First-principles data

BaRh4Se8 (C2/m) / DFT-HSE06 / calculated band gap 0.9 eV
AgGaY2 (Fm-3m) / DFT-r2SCAN / calculated band gap 0.0 eV